Simulation summary

When interstitial C near the interface of nitrided SiO₂ on 4H-SiC(11-20) (7.3 Å into the 4H-SiC from interface 2, bonded to 1 C + 2 Si at charge +2, bonded to 1 C + 3 Si at charge -2) is calculated with HSE (remark: one site in one model; this method missed its lab check), the (+1/0) charge transition level above the VBM of amorphous SiO₂ is 4.12 eV, the (+1/0) charge transition level below the CBM of amorphous SiO₂ is 3.35 eV, the ε(0/-1) − E_VBM, 4H-SiC is 2.60 eV, the E_CBM − ε(0/-1) in 4H-SiC is 0.54 eV, the (0/-1) charge transition level above the VBM of amorphous SiO₂ is 5.19 eV and the (0/-1) charge transition level below the CBM of amorphous SiO₂ is 2.28 eV. We ran HSE on V_O near the interface of orthorhombic HfO₂ with its (100) face on amorphous SiO₂ (5.7 Å into the orthorhombic HfO2 from interface 2, at a site bonded to 3 Hf) (remark: one site in one model; this method missed its lab check) and found that its (0/-2) charge transition level above the VBM of amorphous SiO₂ is 5.71 eV and its (0/-2) charge transition level below the CBM of amorphous SiO₂ is 1.76 eV. When an O vacancy near the interface of SiO2 on Si(001) (model 3) (5.6 Å into the amorphous SiO2 from interface 1, at a site bonded to 2 Si) is calculated with HSE (remark: one site in one model; one charge is only metastable; includes a wider rearrangement of the stack; not converged with the cell's size; this method missed its lab check), the (+2/0) charge transition level above the VBM of amorphous SiO₂ is 3.54 eV and the (+2/0) charge transition level below the CBM of amorphous SiO₂ is 3.94 eV. We ran HSE on interstitial O at the interfaces of SiO₂ on both polar surfaces of GaN (0.2 Å into the GaN from interface 1, the Ga face, (0001), of GaN against SiO2, bonded to 4 Ga at charge +2, bonded to 3 Ga at charge -2) (remark: one site in one model; not converged with the cell's size; its depth differs with its charge; this method missed its lab check) and found that its (-1/-2) charge transition level above the VBM of amorphous SiO₂ is 3.69 eV and its (-1/-2) charge transition level below the CBM of amorphous SiO₂ is 3.78 eV. We ran HSE on nitrogen substituting for oxygen near the interface of amorphous SiO₂ on amorphous InGaZnO₄ (6.5 Å into the amorphous InGaZnO4 from interface 1, at a site bonded to 1 Ga + 1 In + 1 Zn) (remark: one site in one model; a metastable level; the glass itself may hold the carrier; includes a wider rearrangement of the stack; its depth differs with its charge; this method missed its lab check) and found that its (+1/0) charge transition level above the VBM of amorphous SiO₂ is 2.43 eV and its (+1/0) charge transition level below the CBM of amorphous SiO₂ is 5.04 eV.